Simulation summary

Task: estimate the DFT-r2SCAN result for the interface between crystalline HfN and amorphous HfSiO₄, with 2 O/nm² at the interface (remark: a learned potential made the glass; this method failed its lab check).
Answer: effective work function 4.252 eV

Task: estimate the DFT-r2SCAN result for the interface between crystalline V₃HfN₄ and amorphous HfO₂ (remark: a learned potential made the glass; this method failed its lab check).
Answer: effective work function 3.820 eV

Task: estimate the DFT-r2SCAN result for the interface between Ag₃Os and amorphous HfO₂ (remark: a learned potential made the glass; this method failed a lab check: effective work function on HfO₂).
Answer: effective work function 4.050 eV

Q: What does DFT-r2SCAN give for crystalline IrTc on amorphous Al2O3 (remark: a learned potential made the glass; this method failed its lab check)?
A: The effective work function is 5.158 eV.

Task: estimate the DFT-r2SCAN result for the interface between largely disordered BeHf and amorphous Al₂O₃ (remark: a learned potential made the glass; this method failed its lab check).
Answer: effective work function 3.766 eV

Task: estimate the DFT-r2SCAN result for the interface between Mo₃Ag and amorphous Al₂O₃ (remark: a learned potential made the glass; this method failed a lab check: effective work function on HfO₂).
Answer: effective work function 3.988 eV

Task: estimate the DFT-r2SCAN result for largely disordered Hf3Cu on amorphous Al2O3 with 2 O/nm² between them (remark: a learned potential made the glass; this method failed its lab check).
Answer: effective work function 3.751 eV

Task: estimate the DFT-r2SCAN result for the interface between crystalline Zr₃WN₄ and amorphous HfO₂, with 2 O/nm² at the interface (remark: a learned potential made the glass; this method failed its lab check).
Answer: effective work function 3.718 eV

Q: What does DFT-r2SCAN give for the interface between Ni₃In and amorphous ZrO₂ (remark: a learned potential made the glass; this method failed a lab check: effective work function on HfO₂)?
A: The effective work function is 4.059 eV.

Q: What does DFT-r2SCAN give for the interface between crystalline ZrAlN₂ and amorphous Al₂O₃, with 4.5 O/nm² at the interface (remark: a learned potential made the glass; this method failed its lab check)?
A: The effective work function is 3.986 eV.

Q: What does DFT-r2SCAN give for the interface between Mo₃Zn and amorphous SiO₂ (remark: a learned potential made the glass)?
A: The effective work function is 3.914 eV, the work function of the parted electrode is 4.104 eV and the unrelaxed work of separation is 0.744 J/m².

Q: What does DFT-r2SCAN give for crystalline Zr3TiN4 on amorphous ZrO2 with 4.5 O/nm² between them (remark: a learned potential made the glass; this method failed its lab check)?
A: The effective work function is 4.116 eV.